LiTbSe$_2$ (space group R$\bar{3}$m, no. 166), (10$\bar{1}$0) face, 4.7-Å-thick slab; PBEsol; magnetization M 1.50 μB per atom